DFT results

MgCoF4 [#65] | DFT (PBE) (remark: doubtful: it includes the strain energy of another functional's geometry) | E_form: -2.6 eV atom⁻¹